| compound | system | functional | remark | result |
|---|---|---|---|---|
| Ga dangling bond (backed by three As) with added H near the interface of HfO2 on GaAs(110) | GaAs side, 0.9 Å from interface 1, i.e. the upper (110) face of GaAs meeting HfO2 | HSE06 | one site in one model; a lower structure may be missing; not checked against measurements | energy released on binding a free H atom, with the defect in charge state 0 both before and after 3.09 eV; E_bind(H) (relative to the isolated atom, εF at the VBM of GaAs, positive if exothermic) 2.07 eV; binding energy with respect to free atomic hydrogen for a mid-gap Fermi level in GaAs (positive means favourable) 2.69 eV; BE w.r.t. free H atom (positive = bound, EF at GaAs CB edge) 2.92 eV |
| monoclinic P21/c Hf0.5Zr0.5O2 with 12.5% cation-site Y doping and 3.12% of O sites vacant for charge compensation | zero pressure, one Hf14Zr14Y4O62 SQS | r2SCAN+rVV10 | - | volumetric mass density 7.529 g/cm3; effective infrared-active mode frequency 338 cm^-1 |